Computed values

Within DD-PBE0 on HSE06 geometries, a fluorine substitutional on oxygen adjacent to antisite nitrogen on the oxygen sublattice in sinoite (disilicon dinitride oxide) (charge +1, spin 1/2, about Cs symmetry, nucleus: Si with 4 N at 1.70 to 1.74 Å, 1.7 Å from the atom with the most spin, mean of 2 alike) (remark: the isotropic part lacks core polarization) is found to have a ²⁹Si isotropic hyperfine coupling constant of 34.1 MHz and a ²⁹Si anisotropic hyperfine parameter b (with A∥ = a + 2b) of -0.90 MHz.
Mg_Si at the C core of the 30° Shockley partial dislocation in SiC (silicon carbide) in F-43m (Burgers vector 1/6⟨112⟩, line along ⟨110⟩, glide plane (111), core structure: glide set, with its core atoms paired along the line, one defect per 12.3 Å of line) was studied in HSE06 on r2SCAN geometries (remark: the same calculation in r2SCAN missed its lab check in Si), where its binding energy to the dislocation (positive = attractive) at a Fermi level 0.53 eV above the VBM equals 1.63 eV and its binding energy to the dislocation (positive = attractive) at a Fermi level 2.23 eV above the VBM equals 0.92 eV.
Within transition-state theory on r2SCAN+rVV10 with RPBE's prefactor, a single Sn adatom at a close-packed step of Ni(100) (remark: this method missed its lab check on barriers; the prefactor is assumed, and may be tenfold off) is found to have an interlayer mass-transport rate per path, exchange mechanism, downward, at 25 °C of 0.00023 s⁻¹, an interlayer mass-transport rate per path, exchange mechanism, downward, at 100 °C of 0.36 s⁻¹, an interlayer mass-transport rate per path, exchange mechanism, downward, at 250 °C of 1600 s⁻¹ and an interlayer mass-transport rate per path, exchange mechanism, downward, at 400 °C of 180000 s⁻¹.
An O atom (bonded to 2 In and 1 Ga; 4.00 Å from the defect) at an O vacancy holding one H (charge -1; as H on metal; the missing O was bonded to 1 In, 1 Ga and 2 Zn; nearest metals Zn at 1.6 Å, Ga at 1.7 Å, Zn at 2.0 Å, In at 2.6 Å and Zn at 3.2 Å) in amorphous In-Ga-Zn oxide (In:Ga:Zn = 4:2:3) was studied in r²SCAN (remark: such values missed their lab check; a learned potential made the glass; it may ionize in a larger cell; metals trap two of the electrons, and in HSE06 such forms are almost never as stable as charge +1), where its ¹⁷O C_Q equals 4.81 MHz and its η (EFG) equals 0.21.
Mg on Ti's site next to N on O's site in anatase TiO2 in I41/amd (charge 0, spin 1/2, about Cs symmetry, nucleus: Ti with 5 O at 1.77 to 2.06 Å and 1 N at 2.02 Å, 2.02 Å from the atom with the most spin) was studied in HSE, where its ⁴⁷Ti isotropic hyperfine coupling constant equals 3.43 MHz, its A_dip(⁴⁷Ti) (A∥ = A_iso + 2A_dip) equals 0.38 MHz, its Voronoi spin population of the atom equals 0.001 electrons, its s-projected spin magnetization within the atom's PAW sphere equals -0.001 electrons, its atomic p spin population ρp (PAW sphere) equals -0.002 electrons and its Nd↑ − Nd↓ in the atom's PAW sphere equals -0.001 electrons.
An O atom (bonded to 1 Ga and 2 Zn; 3.19 Å from the defect) at an O vacancy holding two H (charge +2; as one H on metal and a hydroxyl; the missing O was bonded to 1 Ga and 3 Zn; nearest metals Ga at 1.7 Å, Zn at 2.1 Å, Zn at 2.3 Å, Zn at 2.9 Å and Ga at 3.4 Å) in amorphous gallium-zinc oxide (1:2 Ga:Zn) was studied in LAK on r2SCAN geometries (remark: such values missed their lab check; a learned potential made the glass), where its ¹⁷O C_Q equals 5.91 MHz.
C on N's site next to O on N's site in wurtzite AlN in P63mc (charge +1, spin 1/2, about C1 symmetry, nucleus: N with 4 Al at 1.89 to 1.91 Å, 3.0 Å from the atom with the most spin) was studied in r2SCAN on HSE06 geometries, where its ¹⁴N nuclear quadrupole coupling constant equals 0.42 MHz and its Voronoi spin population of the atom equals 0.069 electrons.
Within RPBE on r2SCAN geometries, Zr on Ti's site in TiB2 in P6/mmm (remark: not checked against measurements; may not be converged with the cell's size) is found to have a Zr impurity formation energy, referenced to bulk Zr and bulk Ti of 0.62 eV.
Within GGA-PBEsol, tungsten diffusion in the Rh lattice (remark: the same calculation in r2SCAN missed its lab check) is found to have a substitutional W energy relative to the most stable W site there of 0.00 eV and a substitutional tungsten–rhodium vacancy pair energy relative to the most stable tungsten state there of 1.96 eV.
Within HISS, a hafnium vacancy in ordered Hf₀.₅Zr₀.₅O₂ in Pc (spin state with total moment 1 μB for defect charge -1 and 0 μB for defect charge -2) (remark: such barriers missed their lab check, and real ones can be far lower) is found to have a ΔEb for electron capture, q = -1 (classical, from potential energy curves along the configuration coordinate) of 0.99 eV and a Marcus barrier for conduction-band electron capture by the -1 charge state of 0.85 eV.
An ordered monolayer of the carboxylic acid C8H8O2 (R-COOH → RCOO* + ½ H2, R = benzyl) on bare Ag(111) (3.47 molecules per nm², 1 per cell) was studied in rev-vdW-DF2 (remark: not checked against measurements), where its per-molecule reaction energy ΔEr (from the uncoated surface and gaseous reactant, ΔEr < 0 favorable) equals -0.71 eV, its ΔE_rxn per unit area (vs uncoated surface + gas, negative if exothermic) equals -2.5 eV/nm² and its bare-substrate work function equals 4.81 eV.
Within LAK on r2SCAN geometries, a Ga atom (bonded to 4 O at 1.83 to 1.87 Å) in amorphous In-Ga oxide (In:Ga = 3:1) (defect-free, quenched sample 5) (remark: such values missed their lab check; a learned potential made the glass) is found to have a quadrupole interaction constant C_Q of the ⁷¹Ga nucleus of 11.9 MHz.
Within LC-ωPBE-D3(BJ)/SMD//B3LYP-D4, B-N bond hydrolysis of B(NH₂)(OH)-NHB(NH₂)₂ (BN cluster model) in water (3 additional explicit water molecules, pure water, associative mechanism) (remark: this method missed its lab check) is found to have an effective activation Gibbs energy at 25 °C (maximum rise above the lowest preceding minimum, reactants included) of 78.3 kJ mol⁻¹ and a log10 of the Eyring rate constant per bond (s⁻¹) in pure water at 25 °C of -0.9.
The reaction NH2(g) + H* → NH3(g) (abstraction by a radical) at a surface N atom on H/GaN(000-1) (H coverage of 3/4 monolayer, surface supercell of 1.05 nm²) was studied in r2SCAN+rVV10 (remark: this method missed its lab check on barriers), where its Ea from the adsorbed state equals 0.37 eV, its transition state energy with respect to the isolated reactants equals -0.09 eV, its activation energy of the reverse reaction starting from the adsorbed products equals 0.46 eV and its overall kinetic barrier for reaction and desorption (largest cumulative climb between any state and a later one) equals 0.46 eV.
Within RPBE, PH₃ adsorbed on Co(0001) bearing a monolayer H overlayer in fcc hollows (molecular adsorbate, areal density 1.19 nm⁻²) (remark: not checked against measurements) is found to have an adsorption energy E_ads (negative = exothermic) of 0.23 eV.
A sulfur substitutional on arsenic adjacent to hydrogen at an interstitial site in zinc-blende gallium(III) arsenide (total spin moment of 0 μB in the +2 charge state and 1 μB in the +1 charge state, with a metastable structure in the +2 charge state) was studied in r²SCAN (remark: one charge is never the lowest (negative U); the pair isn't bound at some charges; such energies were too low in their lab check), where its vertical photoluminescence energy for electron capture at charge +2 equals 0.13 eV and its vertical photoionization energy for hole emission from charge state +2 equals 0.83 eV.